Formula & Space group & System & Theory & Cubic forces at classical thermal displacements percent of harmonic & Four phonon percent of heat carrying phonons scattering & Tunnelling percent of conductivity \\
\hline
MgGa2Te2Se2 & P1 & at 300 K & r2SCAN+rVV10 & 19 & 8 & 1 \\
orthorhombic indium vanadate & Pnc2, No. 30 & for T = 600 K & r2SCAN & 20 & 15 & 19 \\
hexagonal Na6MnO4 & P6_3mc, No. 186 & for T = 300 K & r2SCAN+U & 24 & 15 & 36 \\
Sr4Mn3O10 & Cmce & at 300 K & r2SCAN+U & 14 & 14 & 26 \\